Computed values

When a pair of substitutional Cu and S atoms on the Mo sublattice of Mo [Im-3m, #229] (cell with 108 lattice sites, actual separation 3.06 Å, nominal site separation 3.15 Å, 4 mutual host neighbours) is calculated with r²SCAN, the shortest S-Mo distance is 2.54 Å and the displacement of S off the lattice site is 0.26 Å.